Computed values

r²SCAN + transition-state theory with a kT/h prefactor run on O vacancy near the polar 4H-SiC/SiO2 interfaces (model 3), 0.6 Å into the amorphous SiO2 from interface 1, the Si face, (0001), of 4H-SiC against SiO2, total charge 0, reaction: Si-Si + H2 → Si-H + H-Si (remark: one path at one site in one model; not checked against measurements) finished: log10(k_f/s⁻¹) with zero-point energy correction at 125 °C = -21.0, log10(k_f/s⁻¹) with zero-point energy correction at 400 °C = -6.9, common logarithm of the zero-point-corrected back-reaction rate in s⁻¹ at 125 °C = -1.7, common logarithm of the zero-point-corrected back-reaction rate in s⁻¹ at 400 °C = 4.5
r²SCAN+rVV10 + transition-state theory with a kT/h prefactor run on Ge dangling bond back-bonded to three O atoms near the GeO2/Ge(001) interface, 3.7 Å into the amorphous GeO2 from interface 2, total charge 0, reaction: Ge• + H2O → Ge-OH + H (remark: one path at one site in one model; the released atom ends up bonded, not free; the reactants have a lower arrangement; not checked against measurements) finished: log10(k_f/s⁻¹) with zero-point energy correction at 125 °C = -5.5, log10(k_f/s⁻¹) with zero-point energy correction at 400 °C = 2.3
r²SCAN+rVV10 + transition-state theory with a kT/h prefactor run on •Ga≡N3 defect near the interface of SiO2 on polar-face GaN, 0.7 Å into the GaN from interface 1, the Ga face, (0001), of GaN against SiO2, total charge 0, reaction: among the atoms of Ga-H + HCl, a step that breaks Ga-H and O-H and forms Ga-Cl and H-H (remark: one path at one site in one model; a more direct path may be much lower; not checked against measurements) finished: log10(k_f/s⁻¹) with zero-point energy correction at 125 °C = 9.0, log10(k_f/s⁻¹) with zero-point energy correction at 400 °C = 10.8, common logarithm of the zero-point-corrected back-reaction rate in s⁻¹ at 125 °C = 6.4, common logarithm of the zero-point-corrected back-reaction rate in s⁻¹ at 400 °C = 9.3
HISS + transition-state theory with a kT/h prefactor run on •Ge≡Si3 dangling-bond center close to the SiO2/relaxed Si0.75Ge0.25(001) interface, 0.5 Å into the Si0.75Ge0.25 from interface 2, total charge 0, reaction: Ge-H → bare Ge + H in a nearby bond (remark: one path at one site in one model; more than one step, with one saddle converged; the same calculation in HSE06 missed its lab check) finished: log10(k_f/s⁻¹) with zero-point energy correction at 125 °C = -19.3, log10(k_f/s⁻¹) with zero-point energy correction at 400 °C = -5.9
r²SCAN+rVV10 + transition-state theory with a kT/h prefactor run on Si dangling bond with three Si back-bonds in the near-interface region of Si(001) covered by SiO2, model 3, 0.8 Å into the Si from interface 2, total charge 0, reaction: Si• + H2O → Si-OH + H (remark: one path at one site in one model; the bonds that change differ from those named; the released atom ends up bonded, not free; an end point may not be fully relaxed; the reactants have a lower arrangement; not checked against measurements) finished: log10(k_f/s⁻¹) with zero-point energy correction at 125 °C = 4.5, log10(k_f/s⁻¹) with zero-point energy correction at 400 °C = 8.2
r²SCAN + transition-state theory with a kT/h prefactor run on regular Si-O bond near the interface of HfO2/nitrided SiO2 on Si(001), 1.4 Å into the amorphous SiO2 from interface 2, the first interface of SiO2 with HfO2, total charge 0, reaction: among the atoms of Si-O + a free H atom, a step that breaks Hf-O and Hf-O and forms Hf-O, Hf-O, Hf-O and O-H (remark: one path at one site in one model; a more direct path may be much lower; the path may cross electronic states; may include a change elsewhere in the stack; not checked against measurements) finished: log10(k_f/s⁻¹) with zero-point energy correction at 125 °C = -2.6, log10(k_f/s⁻¹) with zero-point energy correction at 400 °C = 4.0
r²SCAN+rVV10 + transition-state theory with a kT/h prefactor run on an O vacancy near the interface of monoclinic HfO2(001) on amorphous SiO2, 2.2 Å into the amorphous SiO2 from interface 1, total charge 0, reaction: among the atoms of Si-Si + NH3, a step that breaks Si-Si and N-H and forms Hf-O, Hf-N, Hf-O, Si-O and Si-H (remark: one path at one site in one model; a more direct path may be much lower; not checked against measurements) finished: log10(k_f/s⁻¹) with zero-point energy correction at 125 °C = 5.5, log10(k_f/s⁻¹) with zero-point energy correction at 400 °C = 8.7, common logarithm of the zero-point-corrected back-reaction rate in s⁻¹ at 125 °C = -24.9, common logarithm of the zero-point-corrected back-reaction rate in s⁻¹ at 400 °C = -9.2